When a Ru<sub>2</sub>LaGeSi(100) slab (space group I4mm) (t<sub>film</sub> = 4.2 Å) is calculated with r²SCAN+SOC, the E<sub>vac</sub> − E<sub>F</sub> is 4.06 eV.
When an In<sub>4</sub>CuY<sub>5</sub>(110) slab (space group P4/mmm) (t<sub>film</sub> = 4.9 Å) is calculated with WC, the E<sub>vac</sub> − E<sub>F</sub> is 2.64 eV.
We ran PBEsol on a Sc<sub>2</sub>Y<sub>2</sub>CSb<sub>2</sub>(100) slab (space group I4/mmm) (t<sub>film</sub> = 6.7 Å) and found that its E<sub>vac</sub> − E<sub>F</sub> is 3.39 eV.
When a Cu<sub>2</sub>YLaSi<sub>2</sub>(11-20) slab (space group P-3m1) (t<sub>film</sub> = 4.1 Å) is calculated with PBEsol (remark: doubtful: the cells may differ in a second way, such as a distortion that only some of them made, so their differences needn't come from the stated change), the E<sub>vac</sub> − E<sub>F</sub> is 3.15 eV.
When a beta-Mn-type Al<sub>2</sub>Mo<sub>3</sub>C(001) slab (t<sub>film</sub> = 3.4 Å) is calculated with HSE06, the E<sub>vac</sub> − E<sub>F</sub> is 4.13 eV.
When a CuCa<sub>3</sub>N<sub>2</sub>O(110) slab (space group P4/mmm) (t<sub>film</sub> = 12.3 Å) is calculated with BEEF-vdW, the E<sub>vac</sub> − E<sub>F</sub> is 3.60 eV.
When a Ga<sub>2</sub>InScN<sub>4</sub>(010) slab (space group C2/m) (t<sub>film</sub> = 7.8 Å) is calculated with PBEsol, the E<sub>vac</sub> − E<sub>F</sub> is 4.51 eV.
When an Y<sub>4</sub>SnC<sub>2</sub>Bi(11-20) slab (space group P-6m2) (t<sub>film</sub> = 7.2 Å) is calculated with r²SCAN+D3(BJ)-ATM, the E<sub>vac</sub> − E<sub>F</sub> is 2.50 eV.
When an AgPdSc<sub>2</sub>(110) slab (space group P4/mmm) (t<sub>film</sub> = 7.0 Å) is calculated with HSE06, the E<sub>vac</sub> − E<sub>F</sub> is 3.46 eV.
We ran PBEsol on an Ir<sub>2</sub>LaMgGe<sub>2</sub>(10-10) slab (space group P-3m1) (t<sub>film</sub> = 7.5 Å) and found that its E<sub>vac</sub> − E<sub>F</sub> is 4.65 eV.
When an AuPd<sub>2</sub>RhSc<sub>4</sub>(10-10) slab (space group R-3m) (t<sub>film</sub> = 6.7 Å) is calculated with PBEsol, the E<sub>vac</sub> − E<sub>F</sub> is 3.47 eV.
When a PdTiGe(11-20) slab (space group P6<sub>3</sub>mc) (t<sub>film</sub> = 8.4 Å) is calculated with WC, the E<sub>vac</sub> − E<sub>F</sub> is 4.23 eV.